compound & symmetry & theory & shear elastic modulus [GPa] & elastic modulus [GPa] \\
\hline
brownmillerite Sr2In2O5 & - & r2SCAN+rVV10 & 46 & 122 \\
YSc2Rh & Pnma & r²SCAN & 18 & 50 \\
Fe2O(SO4)2 & Cmce & r2SCAN+U & 28 & 70 \\
Zr3AuO & Cmcm & r²SCAN & 67 & 177 \\
Ho5S7 & C2/m & r²SCAN & 44 & 112 \\
AlV2O6 & P2_1 & r2SCAN+U & 95 & 243 \\
DyTaN2 & Pnma & r²SCAN & 156.4 & 384 \\
Sc3HfO & P4/mmm & r2SCAN+rVV10 & 49 & 125 \\